Calculated properties

Calculations on a N monovacancy in famatinite-type InGa3N4 with a hydrogen-like model (on r2SCAN+rVV10's band mass) (remark: a hydrogen-like estimate) yield a depth of the defect donor level below the conduction band edge (DD-RSH-CAM functional) of 0.02 eV. With a hydrogen-like model (on r2SCAN+rVV10's band mass), we obtain for I vacancy in Li4Al2SbTe2I3 [P-4m2] (remark: a hydrogen-like estimate) a depth of the defect donor level below the conduction band edge (DD-RSH-CAM functional) of 0.11 eV and a depth of the deepest anion vacancy level from the nearest band edge (DD-RSH-CAM) of 0.11 eV.